DFT results

formula	system	theory	remark	result
N occupying the oxygen site in amorphous 2:2:1 In-Ga-Zn oxide	oxygen position formerly bound to zinc (1.91 Å) and indium (2.14, 2.18, 2.25 Å), electron chemical potential at the CBM, atomic references ½N2 and ½O2	DD-PBE0	a learned potential made the glass; not checked against measurements, and a related check on crystals missed; a single hole may be bound too weakly; one site in one model	charged-state formation energy (q = 0) 4.98 eV
Mo(NH2)Cl3 on Mo/N-terminated β-Mo2N(001)	-	r²SCAN+rVV10//rev-vdW-DF2	the same calculation in rev-vdW-DF2 missed its lab check; may include the slab's own magnetism	energy of formation from Mo(s), HCl(g), NH3(g) and H2(g) -6.69 eV
B2 adsorbed on the Ni/Si-terminated NiSi(111) surface	-	RPBE//rev-vdW-DF2	the same calculation in rev-vdW-DF2 missed its lab check	formation energy ΔEf with respect to gaseous BH3 and H2 -0.90 eV
Cl_i defect in amorphous In-Ga-Zn oxide, cation ratio In:Ga:Zn = 1:3:2	at a site where it rests at charge -1 as a chloride ion, with Cl bonded to Ga at 2.52 Å, Ga at 2.59 Å, Zn at 2.67 Å, Fermi level at the conduction band minimum, against ½Cl2	DD-PBE0	a learned potential made the glass; not checked against measurements; one site in one model	charged-state formation energy (q = -1) -1.41 eV